Computed values

Crystal & Symmetry & Case & Theory & Frequency at 50% cumulative lattice thermal conductivity for 100 nm grains [cm⁻¹] & Frequency at 90% cumulative lattice thermal conductivity for 100 nm grains [cm⁻¹] \\
\hline
Gd2SiO4Te & Pbcm & at 600 K & r²SCAN & 63 & 293 \\